Calculated properties

1. KBaSb(110) surface (F-43m), 14.4 Å thick film: MGGAC electron affinity 1.63 eV
2. ordered K0.4Li0.6Br(010) surface (C2/m), 8.4 Å thick film: hybrid DFT (HSE06) electron affinity 1.70 eV
3. Cs4BeP2 (R-3m), (11-20) surface, 12.0 Å film: DFT-PBEsol electron affinity 1.55 eV
4. ScCuOS(101) surface (P4/nmm), 13.2 Å thick film: r²SCAN-L electron affinity 3.08 eV
5. Bi2OS2 (C2/m), freestanding sheet, N = 2 layers: rVV10 electron affinity 3.84 eV
6. Cu3InSe4(100) surface (I-42m), 5.6 Å thick film: DFT (r2SCAN) electron affinity 4.30 eV
7. BaMg2O3 (Immm), (100) surface, 5.3 Å film: r²SCAN+D3(BJ) electron affinity 1.71 eV
8. Y3ScC2Se2(11-20) surface (P3m1), 3.7 Å thick film: r²SCAN+D3(BJ)-ATM electron affinity 2.18 eV
9. Ba2InPbP (P21/m), (010) surface, 4.7 Å film: HSEsol (remark: doubtful: this k-mesh is coarse for a metal) electron affinity 1.95 eV
10. InPbClI2 (Cmcm), sheet, 2 layers: SOGGA electron affinity 3.20 eV
11. PbFCl-type BaFI(100) surface, 11.5 Å thick film: DFT-PBEsol electron affinity 1.49 eV
12. PtSSe (Pm), sheet, 1 layer: HSE06+D3 electron affinity 4.24 eV